First-principles data

BaHf2O5 (space group C2/m); r2SCAN meta-GGA; average atomic basin volume of barium from Bader analysis 24.2 Å3; average atomic basin volume of hafnium from Bader analysis 10.2 Å3; average atomic basin volume of oxygen from Bader analysis 14.9 Å3
Zn7Ga12Al (space group R-3); r2SCAN meta-GGA; mean atomic volume 17.6 Å³ per atom
Ca2MgCr2O8·2H2O (space group P-1); HSE06 hybrid DFT; computed band gap E_g 2.39 eV
Ag8InSn2 (space group C2/m); r2SCAN meta-GGA; ratio of absorption cross-section to particle volume for a small sphere suspended in water at wavelengths of 400 to 700 nm 17 μm²/μm³; ratio of absorption cross-section to particle volume for a small sphere suspended in water at wavelengths of 700 to 1350 nm 3.6 μm²/μm³
Rb3Cd2F7 (space group I4/mmm); r2SCAN meta-GGA; r2SCAN-calculated gap in the absence of spin-orbit effects 4.34 eV
BaNiGe (space group C2/m); r2SCAN meta-GGA; CIELAB lightness L* 69; a* value 5; b* 3; chroma (C*_ab) 6
ScZr7 (space group Fm-3m); r2SCAN meta-GGA; imaginary dielectric function ε_2 (interband only) at 3 eV 16; imaginary dielectric function ε_2 (interband only) at 5 eV 6.4
Ta2MnCo3 (space group R-3m); r2SCAN meta-GGA; ratio of absorption cross-section to particle volume for a small sphere suspended in water at wavelengths of 400 to 700 nm 11 μm²/μm³; ratio of absorption cross-section to particle volume for a small sphere suspended in water at wavelengths of 700 to 1350 nm 3.0 μm²/μm³
Sr3Rh7P2 (space group R-3m); r2SCAN meta-GGA; mean atomic volume 18.1 Å³ per atom
Rb2Be3Se4 (space group Ibam); r2SCAN meta-GGA; energy spacing of the two uppermost valence bands 0.00 eV
CaRhGa4 (space group Cmcm); r2SCAN meta-GGA; imaginary dielectric function ε_2 (interband only) at 0.5 eV 115; imaginary dielectric function ε_2 (interband only) at 0.75 eV 69; imaginary dielectric function ε_2 (interband only) at 1 eV 46; imaginary dielectric function ε_2 (interband only) at 1.25 eV 35; imaginary dielectric function ε_2 (interband only) at 1.5 eV 27; imaginary dielectric function ε_2 (interband only) at 2 eV 21
Zr2PSe2 (space group R-3m); r2SCAN+rVV10; unscreened Drude plasma energy 3.68 eV; lowest of the three principal unscreened plasma energies 1.55 eV; lowest bulk plasmon energy 18.90 eV; interband threshold energy E_ib 0.48 eV; solar absorptance at zero transmittance 59 %; luminous transmittance of a 10 nm thick film 47 %